DFT results

BEEF-vdW run on monoclinic HfNbCoSi2 (C2/m, no. 12) finished: DOS near EF (about ±0.4 eV) = 0.614 states/eV per atom
optB86b-vdW run on cubic HfMoCr4 (F-43m, no. 216), zirconium on the hafnium site, 1-in-4 replacement finished: DOS near EF (about ±0.4 eV) = 1.127 states/eV per atom
DFT-PBEsol run on rhombohedral ScInSe2 (R3m, no. 160) finished: DOS near EF (about ±0.4 eV) = 0.143 states/eV per atom
DFT-r2SCAN run on orthorhombic Sn3SiGe4 (Pmm2, no. 25) finished: DOS near EF (about ±0.4 eV) = 0.070 states/eV per atom
BEEF-vdW run on hexagonal Ru3Ni (P-6m2, no. 187) finished: DOS near EF (about ±0.4 eV) = 1.058 states/eV per atom
DFT-PBEsol run on tetragonal CaYSe2 (P4/mmm, no. 123), sulfur on the selenium site (next to 4 Ca and 2 Y), x_S = 25% finished: DOS near EF (about ±0.4 eV) = 0.302 states/eV per atom
r2SCAN+rVV10 run on MgCr4S8 (R-3m), Ti substituting for Cr (site 2 of 2), 1 in 8 finished: DOS near EF (about ±0.4 eV) = 0.355 states/eV per atom, electron spin polarization in an energy window around EF = 81.13 %, net spin magnetic moment per cell = 18.03 Bohr magnetons, largest local magnetic moment (spin contribution) = 2.790 Bohr magnetons
DFT-r2SCAN run on orthorhombic Y4PdS2 (Cmcm, no. 63), neutral carbon in an interstitial position, calculated in a cell of 28 atoms finished: DOS near EF (about ±0.4 eV) = 0.568 states/eV per atom
DFT-r2SCAN run on monoclinic Sc5CO5 (C2/m, no. 12), neutral scandium self-interstitial, calculated in a cell of 33 atoms finished: DOS near EF (about ±0.4 eV) = 0.238 states/eV per atom
DFT-PBEsol run on tetragonal RhCo2Ni3Al6 (P4mm, no. 99) finished: DOS near EF (about ±0.4 eV) = 0.466 states/eV per atom, electron spin polarization in an energy window around EF = 2.39 %, largest local magnetic moment (spin contribution) = 0.143 Bohr magnetons
r2SCAN+SOC run on YbNiSb (F-43m), Co substituting for Ni, 1 in 8 (remark: 4f moments left out) finished: DOS near EF (about ±0.4 eV) = 0.869 states/eV per atom, net spin magnetic moment per cell = 3.374 Bohr magnetons, largest local magnetic moment (spin contribution) = 1.753 Bohr magnetons, largest magnitude of the atomic orbital moment μL = 0.139 Bohr magnetons
DFT-r2SCAN run on orthorhombic NaPoSeS (F222, no. 22) finished: DOS near EF (about ±0.4 eV) = 0.225 states/eV per atom